CdGa4As4S in R3m, p-type conduction / r²SCAN with spin–orbit coupling (remark: The undoped crystal's own electrons and holes change the coefficient by 10 μV/K or more up to 10¹⁸ per cm³ at 900 K, and the second set's often at heavier doping and lower temperature too. Those values hang on the gap, and on giving electrons and holes the same relaxation time. r2SCAN usually makes a gap too narrow. HSE06 gives these bands a gap of 1.17 eV) / Seebeck coefficient at 300 K (doping 1e+21 per cm³): 36 μV/K